Computed values

## Fe2I5Br (space group Cm)
r²SCAN+rVV10 results
volume: 34.1 Å³/atom